[r²SCAN] AgInSe₂ (P3m1, #156), Cl_Se (next to 3 Ag and 1 In), 1 in 18: density of states within about 0.4 eV of the Fermi level = 0.141 states/eV per atom
[r²SCAN] Cu₆Zn (R3̄, #148): lattice constant a = 6.752 Å, lattice constant c = 6.227 Å
[GGA-PBEsol] RuIr₃(111) surface (Pm3̄m, #221), 11.0 Å film: density of states within about 0.2 eV of the Fermi level = 1.279 states/eV per atom
[HSEsol] BaMnF4 (Cmc21), (010) surface, 22.6 Å film (remark: not the ground state; doubtful: it includes the strain energy of another functional's geometry): surface energy = 0.33 J/m²